First-principles data

DFT-PBEsol predicts that orthorhombic FeCoNiZnN in Pmmm (remark: doubtful: the cell and its end members may not have kept one structure) has a mixing energy relative to Fe$_2$NiZnN and Co$_2$NiZnN in the P4/mmm structure of 14.70 meV per atom.